Task: estimate the r2SCAN meta-GGA result for Ga7Ag2Ca3 (space group No. 166).
Answer: electrons per atom (filled shells, Ag 4d) 9.7, band centre from the Fermi level (filled shells, Ag 4d) -5.48 eV, electrons per atom (filled shells, Ga 4s) 1.2, band centre from the Fermi level (filled shells, Ga 4s) -6.32 eV, electrons per atom (filled shells, Ga 4p) 2.5 and band centre from the Fermi level (filled shells, Ga 4p) -3.18 eV

Q: What does r2SCAN shifted to the HSE06 gap give for Al2Ba2CsF11 (space group No. 139)?
A: The refractive index at 589 nm (across c) is 1.46 and the refractive index at 589 nm (along c) is 1.45.

Q: What does r2SCAN+rVV10 give for La8Ge3AsTe4 (space group No. 166)?
A: The width of hyperbolic range is 0.00 eV and the mean interband ε2 from 800 to 2500 nm is 6.3.

Q: What does r2SCAN meta-GGA give for BaCl2·H2O (space group No. 62)?
A: The electrons per atom (filled shells, Cl 3p) is 5.8 and the band centre from the valence band top (filled shells, Cl 3p) is -0.80 eV.

Q: What does r2SCAN meta-GGA give for Al8YLa3 (space group No. 160)?
A: The plasma frequency is 3.00 eV, the rms Fermi velocity is 3.23 ×10⁵ m/s, the resistivity times mean free path is 19.9 ×10⁻¹⁶ Ω m², the lowest plasma frequency is 2.91 eV, the highest plasma frequency is 3.04 eV and the resistivity times mean free path along best axis is 19.3 ×10⁻¹⁶ Ω m².

Task: estimate the r2SCAN+rVV10 shifted to the HSE06 gap result for NH4NaPO3F·H2O (space group No. 7).
Answer: onset of direct absorption at 1 per μm 7.72 eV, computed onset above band gap 0.81 eV, onset of direct absorption at 10 per μm 8.77 eV, direct absorption at 589 nm 0.00 per μm and efficiency of an ideal solar cell 0.5 μm thick by direct absorption 0.0 %

Q: What does r2SCAN meta-GGA give for TiCa6O8 (space group No. 225)?
A: The distance to the next valence band is 0.00 eV.

Task: estimate the r2SCAN meta-GGA result for Al3Ru4Mn (space group No. 123).
Answer: bulk modulus 221 GPa

Q: What does r2SCAN meta-GGA give for TiZrCa2As4 (space group No. 10)?
A: The quadrupole coupling size (Ti) is 7.40 MHz and the highest NQR line (Ti) is 1.59 MHz.

Task: estimate the HSE06 hybrid DFT result for MnAgKI4 (space group No. 82).
Answer: computed band gap 3.61 eV

Q: What does r2SCAN shifted to the HSE06 gap give for Al5As3S3 (space group No. 25)?
A: The refractive index at long wavelengths is 2.49, the electronic permittivity is 6.18, the refractive index at 589 nm is 2.64, the birefringence at long wavelengths is 0.017, the birefringence at 589 nm is 0.026 and the onset of direct absorption at 1 per μm is 3.29 eV.

Q: What does r2SCAN meta-GGA give for Zn2Ti5C3 (space group No. 166)?
A: The elastic constant (C11) is 331 GPa, the elastic constant (C12) is 83.9 GPa, the elastic constant (C13) is 60.7 GPa, the elastic constant (C33) is 251 GPa, the elastic constant (C44) is 62.4 GPa and the elastic constant (C14) is 0.9 GPa.